Calculated properties

- pristine TiN(100), reaction [C6H5N]H* + TiBr4 → [C6H5N]TiBr3* + HBr at a full inhibitor layer of aniline (bound by aniline → C6H6N* + ½ H2; 4.5 per nm²), less one molecule per cell,, 1.78 nm² surface unit cell, gas-phase pressure of 10 Pa: transition-state theory on rev-vdW-DF2//r2SCAN+rVV10 (remark: not checked against measurements; from a constrained structure, not a true saddle; the top may be a constrained point on the way into the layer; with estimated vibrations) kB T² d ln k/dT for the reaction from the adsorbed state at 400 °C 0.72 eV, log10 of the rate constant from the adsorbed state in s⁻¹ at 400 °C 6.8, log10 of the reaction probability at 400 °C -7.0
- bare (110) face of tungsten, reaction MoO2(acac)2 → C10H13MoO6* + H* (by C-H scission; MoO2(acac)2 = bis(acetylacetonato)dioxomolybdenum) at a full inhibitor layer of butanethiol (bound by BuSH → C4H9S* + ½ H2; 6.1 per nm²), less one molecule per cell,, 1.48 nm² surface unit cell, gas-phase pressure of 10 Pa: transition-state theory on rev-vdW-DF2//r2SCAN+rVV10 (remark: not checked against measurements; an unconfirmed saddle; the reference layer relaxed to a lower form; with estimated vibrations) kB T² d ln k/dT for the reaction from the adsorbed state at 250 °C 1.32 eV, log10 of the rate constant from the adsorbed state in s⁻¹ at 250 °C -3.9, lg(k_rev/s⁻¹), T = 250 °C 9.1, log10 of the reaction probability at 250 °C -15.8
- amorphous HfO2 with 6.7 OH per nm², reaction O-H* + Hf(MeCp)2Me2 → O-Hf(MeCp)2Me* + CH4 (Hf(MeCp)2Me2 = dimethylbis(methylcyclopentadienyl)hafnium) at a full inhibitor layer of acetylacetone (enol) (bound by Hacac + OH* → C5H7O2* + H2O; 3.3 per nm²), less one molecule per cell,, 1.19 nm² cell, gas at 10 Pa: transition-state theory on optB88-vdW//r2SCAN+rVV10 (remark: not checked against measurements; a surface atom is drawn up, over an unknown barrier; an unconfirmed saddle; one patch of a glass that a learned potential made; with estimated vibrations) kB T² d ln k/dT for the reaction from the adsorbed state at 250 °C 1.60 eV, log10 of the rate constant from the adsorbed state in s⁻¹ at 250 °C -4.1, lg(k_rev/s⁻¹), T = 250 °C -11.0, log10 of the reaction probability at 250 °C -14.4
- bare (111) face of copper, reaction CCTBA → Co2(CO)5(C6H10)* + CO* (CCTBA = dicobalt hexacarbonyl tert-butylacetylene) at a full inhibitor layer of aniline (bound by aniline → C6H6N* + ½ H2; 5.4 per nm²), less one molecule per cell,, 1.48 nm² surface unit cell, gas-phase pressure of 10 Pa: transition-state theory on rev-vdW-DF2//r2SCAN+rVV10 (remark: not checked against measurements; a higher saddle may lie on the way; a surface atom is drawn up, over an unknown barrier; an unconfirmed saddle; with estimated vibrations) kB T² d ln k/dT for the reaction from the adsorbed state at 250 °C 2.88 eV, log10 of the rate constant from the adsorbed state in s⁻¹ at 250 °C -13.1, log10(r_fwd / s⁻¹) per site at 250 °C, reverse reaction neglected -21.9
- bare (0001) face of ruthenium, reaction Co(CO)3(NO) → Co(CO)2(NO)* + CO*, 1.01 nm² surface unit cell, gas-phase pressure of 10 Pa: transition-state theory on r2SCAN+rVV10 (remark: this method missed its lab check on sticking probabilities; the saddle may be that of another motion) kB T² d ln k/dT for the reaction from the adsorbed state at 250 °C 0.29 eV, log10 of the prefactor of the reaction from the adsorbed state in s⁻¹ at 250 °C 13.5, log10 of the rate constant from the adsorbed state in s⁻¹ at 250 °C 10.7, lg(k_rev/s⁻¹), T = 250 °C 9.1, log10(r_fwd / s⁻¹) per site at 250 °C, reverse reaction neglected 4.2
- Si(100)-(2×1), with one Cl on each dimer atom, reaction MoCl5 → MoCl4(Cl)* + Cl* (in which the surface's Si-Cl bond parts, with what it took from the surface in brackets), 1.18 nm² cell, gas at 10 Pa: transition-state theory on r2SCAN+rVV10 (remark: this method missed its lab check on sticking probabilities) kB T² d ln k/dT for the reaction from the adsorbed state at 250 °C 0.80 eV, log10 of the prefactor of the reaction from the adsorbed state in s⁻¹ at 250 °C 11.1, log10 of the rate constant from the adsorbed state in s⁻¹ at 250 °C 3.4, lg(k_rev/s⁻¹), T = 250 °C 4.0, log10(r_fwd / s⁻¹) per site at 250 °C, reverse reaction neglected -6.2
- bare (111) face of platinum, reaction [C4H9S]* + MoCl5 → Cl* + [C4H9S]MoCl4 at a full inhibitor layer of butanethiol (bound by BuSH → C4H9S* + ½ H2; 5.4 per nm²), less one molecule per cell,, 1.67 nm² surface unit cell, gas-phase pressure of 10 Pa: transition-state theory on r2SCAN+rVV10 (remark: not checked against measurements; a lower path may exist; from a constrained structure, not a true saddle; the products lie above the transition state; the top may be a constrained point on the way into the layer; with estimated vibrations) kB T² d ln k/dT for the reaction from the adsorbed state at 400 °C 0.61 eV, log10 of the prefactor of the reaction from the adsorbed state in s⁻¹ at 400 °C 13.5, log10 of the rate constant from the adsorbed state in s⁻¹ at 400 °C 8.9, log10 of the reaction probability at 400 °C -3.6
- β-Si3N4(0001) with 6.0 OH and 6.0 NH per nm², carrying the product of O-H* + Mo(PhEt)2 → O-Mo(PhEt)(PhEt·H)*, reaction Mo(PhEt)(PhEt·H)* + H2 → MoH(PhEt)* + PhEt·H2, 1.50 nm² cell, gas at 10 Pa: transition-state theory on optB88-vdW//r2SCAN+rVV10 (remark: not checked against measurements; a higher saddle may lie on the way; a lower path may exist; the reference surface relaxed to a lower form; the slab has a lower form; the surface rearranged as it relaxed; with estimated vibrations) kB T² d ln k/dT for the reaction from the adsorbed state at 250 °C 1.00 eV, log10 of the rate constant from the adsorbed state in s⁻¹ at 250 °C 1.4, lg(k_rev/s⁻¹), T = 250 °C 10.5, log10 of the reaction probability at 250 °C -11.2
- methylated amorphous SiO2 (a model of SiOCH), with 2.8 Si-CH3 and 1.4 OH per nm², carrying the product of O-H* + Ru(acac)2(CO)2 → O-Ru(acac)(CO)2* + Hacac, reaction Ru(acac)(CO)2* + H2 → RuH(CO)2* + Hacac, 1.45 nm² surface unit cell, gas-phase pressure of 10 Pa: transition-state theory on r2SCAN+rVV10 (remark: not checked against measurements; one patch of a glass that a learned potential made; the slab may have a lower form) kB T² d ln k/dT for the reaction from the adsorbed state at 250 °C 0.79 eV, log10 of the prefactor of the reaction from the adsorbed state in s⁻¹ at 250 °C 12.6, log10 of the rate constant from the adsorbed state in s⁻¹ at 250 °C 5.0, lg(k_rev/s⁻¹), T = 250 °C 3.2, Ea for desorption of the gaseous product (Arrhenius, 250 °C) 1.38 eV, log10 of the pre-exponential of the product desorption step in s⁻¹ at 250 °C 18.0
- a-Al2O3 slab with 7.2 surface OH per nm², reaction [C6H5N]H* + InMe3 → [C6H5N]InMe2* + CH4 (InMe3 = trimethylindium) at a full inhibitor layer of aniline (bound by aniline + OH* → C6H6N* + H2O; 4.5 per nm²), less one molecule per cell,, 1.11 nm² surface unit cell, gas-phase pressure of 10 Pa: transition-state theory on ωB97M-V//r2SCAN+rVV10 (remark: not checked against measurements; one patch of a glass that a learned potential made; the slab has a lower form; with estimated vibrations) kB T² d ln k/dT for the reaction from the adsorbed state at 250 °C 1.65 eV, log10 of the rate constant from the adsorbed state in s⁻¹ at 250 °C -1.2, lg(k_rev/s⁻¹), T = 250 °C -1.5, log10 of the reaction probability at 250 °C -10.2
- bare (110) face of molybdenum, reaction MoO2Cl2 → MoOCl2* + O* at a full inhibitor layer of hexanethiol (bound by HexSH → C6H13S* + ½ H2; 5.9 per nm²), less one molecule per cell,, 1.54 nm² surface unit cell, gas-phase pressure of 10 Pa: transition-state theory on rev-vdW-DF2//r2SCAN+rVV10 (remark: not checked against measurements; from a constrained structure, not a true saddle; the adsorbed precursor is ionized, so this holds only at about one per cell; the inhibitors move aside, over an unknown barrier; the reference layer relaxed to a lower form; the top may be a constrained point on the way into the layer; with estimated vibrations) kB T² d ln k/dT for the reaction from the adsorbed state at 400 °C 0.66 eV, log10 of the rate constant from the adsorbed state in s⁻¹ at 400 °C 7.2
- bare Rh(111), reaction [C6H5N]H* + Hf(NMe2)4 → [C6H5N]Hf(NMe2)3* + HNMe2 (Hf(NMe2)4 = tetrakis(dimethylamido)hafnium) at a full inhibitor layer of aniline (bound by aniline → C6H6N* + ½ H2; 3.0 per nm²), 0.99 nm² cell, gas at 10 Pa: transition-state theory on rev-vdW-DF2//r2SCAN+rVV10 (remark: not checked against measurements; its electronic state is in doubt; r2SCAN+rVV10's magnetism here may be an artefact; with estimated vibrations) kB T² d ln k/dT for the reaction from the adsorbed state at 250 °C 0.56 eV, log10 of the rate constant from the adsorbed state in s⁻¹ at 250 °C 3.0, lg(k_rev/s⁻¹), T = 250 °C 6.7, Ea for desorption of the gaseous product (Arrhenius, 250 °C) 0.65 eV, log10 k in s⁻¹ for the product desorption step at 250 °C 12.0, log10 of the reaction probability at 250 °C -8.0